TiWGe2Si2 in F222, (110) surface, 8.2 Å film | r2SCAN+D3(BJ)-ATM | N(E) within ~0.2 eV of E_F: 0.451 states/eV per atom
Nb2CN in R-3m, (10-10) surface, 3.6 Å film | PBEsol | N(E) within ~0.2 eV of E_F: 0.485 states/eV per atom
MoC, (11-20) film, about 7 Å thick, with P for the outermost C | PBEsol | N(E) within ~0.2 eV of E_F: 0.565 states/eV per atom
RhPb2 in I4/mcm, (101) surface, 8.8 Å film | RPBE | N(E) within ~0.2 eV of E_F: 0.574 states/eV per atom
In2GaSe4 in P3m1 | rVV10 | N(E) within ~0.2 eV of E_F: 0.443 states/eV per atom
TaW3Ag in Cm, (010) surface, 6.8 Å film | r²SCAN | N(E) within ~0.2 eV of E_F: 0.765 states/eV per atom
PbTl2GeTe2 in R3m | LDA | N(E) within ~0.2 eV of E_F: 0.118 states/eV per atom
CoAu in P4/mmm | PBEsol | N(E) within ~0.2 eV of E_F: 1.305 states/eV per atom | mean magnitude of the group velocity on the Fermi surface: 2.846 10⁵ m/s | spin polarization P close to the Fermi level: -75.15 % | largest single-site spin moment (m_max): 1.768 Bohr magnetons
O3-LiMoO2 | PBEsol | N(E) within ~0.2 eV of E_F: 0.241 states/eV per atom | mean magnitude of the group velocity on the Fermi surface: 6.639 10⁵ m/s
fluorite-type NiSi2, (111) surface, 15.6 Å film | LDA | N(E) within ~0.2 eV of E_F: 0.328 states/eV per atom
NbSiC2 in P63mc, (10-10) surface, 11.0 Å film | r2SCAN+rVV10 | N(E) within ~0.2 eV of E_F: 0.239 states/eV per atom
hexagonal close-packed Re, (11-20) surface, 9.6 Å film | PBEsol | N(E) within ~0.2 eV of E_F: 0.748 states/eV per atom
rock-salt AlAs in Fm-3m, (001) surface, 10.5 Å film | PBE+D3(BJ) | N(E) within ~0.2 eV of E_F: 0.376 states/eV per atom
β-Sn in I41/amd, (110) surface, 8.4 Å film | LDA (remark: doubtful) | N(E) within ~0.2 eV of E_F: 0.596 states/eV per atom
W2Mo5 in C2/m, (001) surface, 5.2 Å film | r²SCAN | N(E) within ~0.2 eV of E_F: 1.088 states/eV per atom
Sn3Bi2 in P-3m1 | r2SCAN+SOC (remark: doubtful) | N(E) within ~0.2 eV of E_F: 0.442 states/eV per atom
Ni2AuAg in C2/m, (010) surface, 6.9 Å film | PBE | N(E) within ~0.2 eV of E_F: 1.134 states/eV per atom | spin polarization P close to the Fermi level: -64.87 % | largest single-site spin moment (m_max): 0.651 Bohr magnetons
L12 Fe3Pt in Pm-3m | PBEsol | N(E) within ~0.2 eV of E_F: 1.089 states/eV per atom | mean magnitude of the group velocity on the Fermi surface: 2.917 10⁵ m/s | spin polarization P close to the Fermi level: -63.37 % | largest single-site spin moment (m_max): 2.687 Bohr magnetons [measured: ordered moment 2.7 μB (ordered fcc, for Fe)]
YSb, (001) film, about 9 Å thick | r²SCAN | N(E) within ~0.2 eV of E_F: 0.072 states/eV per atom
MoSi2C3 in Imm2, (010) surface, 4.8 Å film | r²SCAN | N(E) within ~0.2 eV of E_F: 0.140 states/eV per atom
B1 CrN, (110) surface, 4.3 Å film | PBE+D2 (remark: not the ground state) | N(E) within ~0.2 eV of E_F: 0.706 states/eV per atom | spin polarization P close to the Fermi level: 55.18 % | largest single-site spin moment (m_max): 1.963 Bohr magnetons
CoFe in R-3m | r²SCAN | N(E) within ~0.2 eV of E_F: 0.782 states/eV per atom | mean magnitude of the group velocity on the Fermi surface: 3.526 10⁵ m/s | spin polarization P close to the Fermi level: -66.63 % | largest single-site spin moment (m_max): 2.910 Bohr magnetons [measured: CoFe (Pm-3m): ordered moment 2.8 μB (for Fe, ordered alloy, approximate, neutron diffraction and magnetization)]
hcp Hf, (10-10) surface, 10.9 Å film | revPBE | N(E) within ~0.2 eV of E_F: 1.262 states/eV per atom
orthorhombic PtSi in Pnma, (001) surface, 8.9 Å film | RPBE | N(E) within ~0.2 eV of E_F: 0.428 states/eV per atom